* tetragonal In<sub>2</sub>YSi<sub>2</sub> [I4/mmm]: PBEsol volume 22.0 Å³/atom
* cubic Pd<sub>7</sub>Cu [Fm-3m]: vdW-DF3-opt1 volume 14.4 Å³/atom
* CsCl-type CoZr: MS-B86bl (remark: not the ground state) density of states within about 0.2 eV of the Fermi level 0.585 states/eV per atom, mean Fermi velocity 5.264 10⁵ m/s, spin polarisation near the Fermi level 53.22 %, largest spin moment on one atom 1.395 μB
* tetragonal SbTeO [I4/mmm]: LDA density of states within about 0.2 eV of the Fermi level 0.219 states/eV per atom
* cubic TiCu<sub>2</sub>Al [Fm-3m]: vdW-DF3-opt2 energy of formation -0.33 eV/atom
* tetragonal LaIr<sub>2</sub>B<sub>2</sub>N [I4/mmm]: LDA density of states within about 0.2 eV of the Fermi level 0.189 states/eV per atom
* tetragonal Ge<sub>2</sub>C [I4<sub>1</sub>/amd]: HSE06 density of states within about 0.2 eV of the Fermi level 0.048 states/eV per atom
* hexagonal MgPd<sub>2</sub>Ag<sub>3</sub> [P6/mmm]: PET-OMat-S (machine-learned potential) shear modulus (Hill average) 36.76 GPa, Young's modulus (Hill average) 97.02 GPa, elastic constant C11 134.8 GPa, elastic constant C12 72.11 GPa, elastic constant C13 53.55 GPa, elastic constant C33 180.7 GPa
* tetragonal Sn<sub>4</sub>CGe<sub>3</sub> [P-4m2]: r2SCAN volume 25.2 Å³/atom
* tetragonal ZrGaAl<sub>2</sub> [I4/mmm]: SCAN density of states within about 0.2 eV of the Fermi level 0.299 states/eV per atom, mean Fermi velocity 7.000 10⁵ m/s
* cubic Sr<sub>8</sub>IrRu<sub>3</sub> [Pm-3m]: PBEsol (remark: doubtful: the cell and its end members may not have kept one structure) energy of mixing from Sr2Ir and Sr2Ru in the Fm-3m structure -9.929 meV/atom
* tetragonal VAu [P4/nmm], at 4 gigapascals: r2SCAN net moment 0.44 μB/atom